DFT results

| crystal | case | method | remark | result |
|---|---|---|---|---|
| amorphous In-Ga-Zn oxide (In:Ga:Zn = 4:1:1) | Zn atom (bonded to 4 O; 3.97 Å from the defect) at interstitial H (charge -1; as H on metal; nearest metals Zn at 1.8 Å, In at 1.8 Å, Zn at 3.2 Å, Ga at 3.4 Å and Ga at 3.7 Å) | DFT (r2SCAN) | such values missed their lab check; a learned potential made the glass; usually not the lowest form at this charge; includes a lasting rearrangement of the glass | ⁶⁷Zn NQCC (C_Q) 16.8 MHz; quadrupolar asymmetry parameter η_Q 0.53 |
| amorphous In-Ga-Zn-O (In:Ga:Zn = 2:1:3) | Zn atom (bonded to 4 O; 3.90 Å from the defect) at interstitial H (charge +1; as a hydroxyl; nearest metals Ga at 2.5 Å, In at 2.5 Å, Ga at 2.8 Å, Zn at 2.9 Å and In at 2.9 Å) | DFT (r2SCAN) | such values missed their lab check; a learned potential made the glass | ⁶⁷Zn NQCC (C_Q) 36.3 MHz; quadrupolar asymmetry parameter η_Q 0.40 |
| amorphous In-Ga-Zn-O (In:Ga:Zn = 1:3:6) | Zn atom (bonded to 3 O at 1.85 to 1.90 Å), defect-free, quenched sample 8 | HSE06 on r2SCAN geometries | such values missed their lab check; a learned potential made the glass | ⁶⁷Zn NQCC (C_Q) 59.7 MHz |
| Ga-Zn-O in the amorphous phase (Ga:Zn at. ratio 1:1) | Zn atom (bonded to 5 O; to 4 O without the defect; 2.74 Å from the defect) at an O vacancy (charge +2; the missing O was bonded to 4 Zn; nearest metals Zn at 2.3 Å, Zn at 2.5 Å, Zn at 2.7 Å, Zn at 2.7 Å and Ga at 3.3 Å) | HSE06 on r2SCAN geometries | such values missed their lab check; a learned potential made the glass | ⁶⁷Zn NQCC (C_Q) -30.8 MHz |
| Ga-Zn-O in the amorphous phase (Ga:Zn at. ratio 1:5) | Zn atom (bonded to 4 O; 2.57 Å from the defect) at interstitial H (charge +1; as a hydroxyl; nearest metals Zn at 2.3 Å, Zn at 2.3 Å, Zn at 2.4 Å, Zn at 2.6 Å and Zn at 2.9 Å) | LAK on r2SCAN geometries | such values missed their lab check; a learned potential made the glass | ⁶⁷Zn NQCC (C_Q) 13.2 MHz |
| In-Zn-O in the amorphous phase (In:Zn at. ratio 2:1) | Zn atom (bonded to 5 O; 3.31 Å from the defect) at an O vacancy holding one H (charge -1; as H on metal; the missing O was bonded to 3 In; nearest metals In at 1.7 Å, In at 2.3 Å, In at 2.5 Å, In at 3.0 Å and In at 3.0 Å) | LAK on r2SCAN geometries | such values missed their lab check; a learned potential made the glass; the structure isn't a minimum in HSE06; it may ionize in a larger cell; metals trap two of the electrons, and in HSE06 such forms are almost never as stable as charge +1 | ⁶⁷Zn NQCC (C_Q) -19.6 MHz |
| Ga-Zn-O in the amorphous phase (Ga:Zn at. ratio 1:2) | Zn atom (bonded to 5 O; 3.93 Å from the defect) at an O vacancy (charge 0; the missing O was bonded to 1 Ga and 2 Zn; nearest metals Ga at 1.5 Å, Zn at 1.5 Å, Zn at 1.9 Å, Ga at 3.0 Å and Zn at 3.3 Å) | LAK on r2SCAN geometries | such values missed their lab check; a learned potential made the glass | ⁶⁷Zn NQCC (C_Q) 28.6 MHz |
| Ga-Zn-O in the amorphous phase (Ga:Zn at. ratio 5:1) | Zn atom (bonded to 4 O and 1 H; to 5 O without the defect; 1.93 Å from the defect) at an O vacancy with one H 3.9 Å away (charge -1; as H on metal; the missing O was bonded to 2 Ga and 2 Zn; the metals nearest to the vacant site are Ga at 1.4 Å, Ga at 1.7 Å, Ga at 2.1 Å, Ga at 3.0 Å and Ga at 3.6 Å) | LAK on r2SCAN geometries | such values missed their lab check; a learned potential made the glass; metals trap two of the electrons | ⁶⁷Zn NQCC (C_Q) -12.2 MHz |
| amorphous In-Ga-Zn-O (In:Ga:Zn = 2:1:2) | Zn atom (bonded to 3 O and 1 H; to 4 O without the defect; 1.69 Å from the defect) at an O vacancy holding one H (charge -1; as H on metal; the missing O was bonded to 2 In and 2 Zn; nearest metals In at 2.0 Å, Zn at 2.0 Å, In at 2.1 Å, Zn at 2.3 Å and Ga at 3.4 Å) | HSE06 on r2SCAN geometries | such values missed their lab check; a learned potential made the glass; it may ionize in a larger cell; metals trap two of the electrons, and in HSE06 such forms are almost never as stable as charge +1 | ⁶⁷Zn NQCC (C_Q) 32.3 MHz |
| amorphous In-Ga-Zn-O (In:Ga:Zn = 1:3:2) | Zn atom (bonded to 3 O; to 4 O without the defect; 1.77 Å from the defect) at an O vacancy (charge 0; the missing O was bonded to 1 In and 2 Zn; nearest metals Zn at 1.8 Å, In at 1.8 Å, Zn at 1.8 Å, In at 3.4 Å and In at 3.4 Å) | HSE06 on r2SCAN geometries | such values missed their lab check; a learned potential made the glass | ⁶⁷Zn NQCC (C_Q) -15.7 MHz |
| amorphous In-Ga-Zn-O (In:Ga:Zn = 1:1:2) | Zn atom (bonded to 4 O; 3.79 Å from the defect) at an O vacancy (charge +2; the missing O was bonded to 1 In and 2 Ga; nearest metals Ga at 1.8 Å, In at 2.4 Å, Ga at 2.7 Å, Ga at 3.2 Å and In at 3.6 Å) | LAK on r2SCAN geometries | such values missed their lab check; a learned potential made the glass | ⁶⁷Zn NQCC (C_Q) 40.1 MHz |
| amorphous Ga-Zn oxide (Ga:Zn = 2:1) | Zn atom (bonded to 3 O; to 4 O without the defect; 2.58 Å from the defect) at an O vacancy (charge 0; the missing O was bonded to 2 Ga and 1 Zn; nearest metals Ga at 1.5 Å, Ga at 1.7 Å, Zn at 2.6 Å, Zn at 3.2 Å and Ga at 3.6 Å) | LAK on r2SCAN geometries | such values missed their lab check; a learned potential made the glass | ⁶⁷Zn NQCC (C_Q) 56.4 MHz |
| In-Zn-O in the amorphous phase (In:Zn at. ratio 1:3) | Zn atom (bonded to 4 O at 1.94 to 2.10 Å) (the higher in coupling of 2 such), defect-free, quenched sample 5 | HSE06 on r2SCAN geometries | such values missed their lab check; a learned potential made the glass | ⁶⁷Zn NQCC (C_Q) -20.4 MHz |
| amorphous In-Ga-Zn oxide (In:Ga:Zn = 5:1:6) | Zn atom (bonded to 4 O; 2.40 Å from the defect) at interstitial H (charge -1; as a hydroxyl; nearest metals Zn at 2.3 Å, Zn at 2.4 Å, Zn at 2.5 Å, In at 2.5 Å and Zn at 2.8 Å) | DFT (r2SCAN) | such values missed their lab check; a learned potential made the glass; it may ionize in a larger cell; metals trap two of the electrons, and in HSE06 such forms are almost never as stable as charge +1 | ⁶⁷Zn NQCC (C_Q) 16.0 MHz; quadrupolar asymmetry parameter η_Q 0.73 |
| amorphous In-Ga-Zn oxide (In:Ga:Zn = 1:4:1) | Zn atom (bonded to 4 O; 3.68 Å from the defect) at interstitial H (charge +1; as a hydroxyl; nearest metals Ga at 2.4 Å, Ga at 2.4 Å, Zn at 2.4 Å, Ga at 2.8 Å and Zn at 3.1 Å) | LAK on r2SCAN geometries | such values missed their lab check; a learned potential made the glass | ⁶⁷Zn NQCC (C_Q) 28.9 MHz |
| amorphous phase of InGaZnO₄ (270 K/ps quench) | Zn atom (bonded to 4 O; 2.93 Å from the defect) at an O vacancy with one H 4.6 Å away (charge +1; as H on metal; the missing O was bonded to 1 In and 3 Zn; the metals nearest to the vacant site are Zn at 1.9 Å, Zn at 2.3 Å, In at 2.6 Å, Zn at 2.9 Å and Ga at 3.2 Å) | HSE06 on r2SCAN geometries | such values missed their lab check; a learned potential made the glass; includes a lasting rearrangement of the glass; the sign means little, as η is near 1 | ⁶⁷Zn NQCC (C_Q) 24.5 MHz |